DFT results

According to RPBE at r²SCAN's lattice, interstitial fluorine in c-In₂O₃ (charge -1, C3 symmetry) has a mean distance from F to 3 In neighbours (for the defect's F, 80-site cell, one k-point) of 2.230 Å.
At the RPBE level, Ag at the Ru(0001)/TiN(111) coincidence interface with Ti-terminated TiN (one solute atom per 1.01 nm², matched at 16:13 surface cells, rotated by 13.9°, TiN strained by 0.3% and 0.3%) (remark: not checked against measurements; an idealized interface, with no sites tried inside the TiN) shows a segregation energy from a substitutional site in bulk Ru (negative if bound) (most stable site) of -0.72 eV.
According to RPBE on r²SCAN geometries, cobalt-site hafnium in CoSi₂ [Fm-3m, #225] (remark: not checked against measurements) has a solution energy (against bulk Hf and bulk Co) of 2.88 eV.
According to HSE06 hybrid DFT, nitrogen-site carbon in c-BN (net spin 0 μB at charge +1 and 1 μB at charge 0) has a mass-weighted displacement ΔQ between the charge states (+1/0) of 0.94 amu^½ Å and a largest displacement of an atom between the charge states (+1/0) of 0.20 Å.
According to r²SCAN+rVV10, the band of the rock of CH3 bonded to N (mixed with the antisymmetric N-C stretch of CH3 bonded to N; the 3rd highest in wavenumber of 3 such; 2 modes per cell) at the reacting site after the step SiMe3(NMe2) → SiMe3* + NMe2* on O/Ru(0001) at θ = 1/4 ML, hcp hollow sites, (2×2) (1.0 nm² cell) (remark: such values missed their lab check in r2SCAN+rVV10; the product may have lower forms) has a harmonic wavenumber of the band's lowest mode of 1029 cm-1 and a harmonic wavenumber of the band's highest mode of 1063 cm-1.
According to RPBE//rev-vdW-DF2, CH₃NH(ads) on RuAl(110) with Al/Ru termination (remark: the same calculation in rev-vdW-DF2 missed its lab check) has a formation energy (against CH4(g), NH3(g) and H2(g)) of 1.05 eV.
According to r2SCAN meta-GGA, InGaZnO4 (R3m) with Pb on 25% of the In sites (3.1×10²¹ cm⁻³) (crystal with Ga and Zn in separate layers, periodic array of neutral dopants, at the undoped r2SCAN lattice, site symmetry 3m) (remark: not checked against measurements) has a mean nearest-neighbor distance of Pb of 2.295 Å, a shortest nearest-neighbor distance of Pb of 2.279 Å, a longest nearest-neighbor distance of Pb of 2.311 Å, a displacement of Pb from the lattice site of 0.07 Å and a mean nearest-neighbor distance of the replaced atom in the undoped host of 2.188 Å.
According to RPBE//rev-vdW-DF2, CH₃CHCHN(CH₃)CH₃* on Al-terminated Ni₂Al₃(10-11) (remark: the same calculation in rev-vdW-DF2 missed its lab check on binding energies) has a harmonic free energy of adsorption at 10 Pa (200 °C) of 0.57 eV, a harmonic free energy of adsorption at 10 Pa (300 °C) of 0.88 eV and a harmonic free energy of adsorption at 10 Pa (400 °C) of 1.19 eV.